| Crystal | Symmetry | Theory | Result |
|---|---|---|---|
| Y3Zn2CdIn6 | C2/m | hybrid DFT (HSE06) | theoretical energy gap 0.00 eV |
| Mg3HgO4 | Imm2 | DFT-PBEsol | lowest ω_opt(Γ) (< 0 if imaginary) 48.50 cm-1 |